Computed values

r2SCAN+rVV10 predicts that monoclinic Ga2O3 has a net magnetic moment μ of 0.00 μB/atom.

r2SCAN+U gives FeTi6TaO16 (C2/m) a net magnetic moment μ of 0.00 μB/atom.

r2SCAN predicts that orthorhombic Na3PO4 (Pmn2_1) has a net magnetic moment μ of 0.00 μB/atom.

HSE06 gives orthorhombic HgZn2Te3 (Cmc2_1) a net magnetic moment μ of 0.00 μB/atom.

r2SCAN gives cubic Ag3Pb2Sn3P6 (I-43m) a net magnetic moment μ of 0.00 μB/atom.

r2SCAN+U predicts that orthorhombic Pt2TiO6 (Pnma) has a net magnetic moment μ of 0.00 μB/atom.

r2SCAN+rVV10 predicts that VRhGe (F-43m) has a net magnetic moment μ of 0.00 μB/atom.

r2SCAN gives Fe3Pt (Pm-3n) a net magnetic moment μ of 2.33 μB/atom. When Fe3Pt (Cu3Au (L1_2) type, ordered, Pm-3m) is measured, the saturation moment per atom is 2.2 μB (extrapolated to 0 K, magnetization).

HSE06 gives ZrTiRu3RhAlSi (R3m) a net magnetic moment μ of 0.00 μB/atom.

r2SCAN predicts that rhombohedral MoAl2As2S2 (R3m) has a net magnetic moment μ of 0.00 μB/atom.

r2SCAN predicts that cubic Ac2Sn2O7 (Fd-3m) has a net magnetic moment μ of 0.00 μB/atom.

r2SCAN gives orthorhombic Zn3As2 (Cmmm) a net magnetic moment μ of 0.00 μB/atom.

r2SCAN gives hexagonal LiC6 (P6_3/mmc) a net magnetic moment μ of 0.00 μB/atom.

r2SCAN+rVV10 predicts that tetragonal Li2CdZnBi2 (P-4m2) has a net magnetic moment μ of 0.00 μB/atom.

PBEsol gives CaY2Sn (P4/mmm) a net magnetic moment μ of 0.00 μB/atom.

r2SCAN predicts that tetragonal KSbO(OH)4 (P4/m) has a net magnetic moment μ of 0.00 μB/atom.

r2SCAN gives delta-FeAl3Si2 (Pbcn) a net magnetic moment μ of 0.00 μB/atom.

r2SCAN+U predicts that Lu2Ni2O7 (Fd-3m) has a net magnetic moment μ of 0.00 μB/atom.

r2SCAN predicts that CoGaV3Se8 (R3m) has a net magnetic moment μ of 0.00 μB/atom.

r2SCAN gives trigonal GaAlF6 (P312) a net magnetic moment μ of 0.00 μB/atom.

r2SCAN gives monoclinic Hg2As3P (Pc) a net magnetic moment μ of 0.00 μB/atom.

r2SCAN gives ScAl16N17 (Cmc21) a net magnetic moment μ of 0.00 μB/atom.

r2SCAN+U gives triclinic LaCu4Ti2TaO12 (P-1) a net magnetic moment μ of 0.00 μB/atom.

r2SCANh predicts that orthorhombic Ti2PoO6 (Pbcn) has a net magnetic moment μ of 0.00 μB/atom.

r2SCAN predicts that rhombohedral ZnSi22P6H6 (R-3) has a net magnetic moment μ of 0.00 μB/atom.

r2SCAN+U gives tetragonal Zn5Ni2O9 (I4_1/acd) a net magnetic moment μ of 0.00 μB/atom.

r2SCAN+rVV10 gives rhombohedral Dy9H11S8 (R-3m) (remark: 4f moments left out) a net magnetic moment μ of 0.00 μB/atom.

HSE06 predicts that cubic PtSnS (P2_13) has a net magnetic moment μ of 0.00 μB/atom.

r2SCAN+U predicts that orthorhombic Ni5HfO4(BO3)2 (Pnma) has a net magnetic moment μ of 0.00 μB/atom.

r2SCAN predicts that trigonal Ba5Hf2W2O15 (P-3m1) has a net magnetic moment μ of 0.00 μB/atom.

r2SCAN gives triclinic Mg7Be5Si6O24 (P1) a net magnetic moment μ of 0.00 μB/atom.

r2SCAN+rVV10 gives tetragonal Ti2VO6 (P4_2/mnm) a net magnetic moment μ of 0.00 μB/atom.